thallium ejected from its lattice site in GaP under an applied strain of −1%; VASP (LDA); threshold electron energy E$_{th}$ for atomic displacement: 783 keV; formation energy of the Frenkel defect: 6.43 eV; recombination barrier: 0.165 eV; ΔV$_{rel}$ of the defect pair: -4.01 Å3
thallium ejected from its lattice site in GaSb under an applied strain of +2.5%; VASP (LDA); threshold electron energy E$_{th}$ for atomic displacement: 462 keV; formation energy of the Frenkel defect: 3.09 eV; recombination barrier: 0.364 eV; ΔV$_{rel}$ of the defect pair: -4.20 Å3
tin ejected from its lattice site in GaAs under an applied strain of +1.5%; PBEsol Born-Oppenheimer dynamics with relativistic knock-on kinematics; threshold electron energy E$_{th}$ for atomic displacement: 367 keV
cadmium ejected from its lattice site in GaSb under an applied strain of −2%; PBEsol Born-Oppenheimer dynamics with relativistic knock-on kinematics; threshold electron energy E$_{th}$ for atomic displacement: 228 keV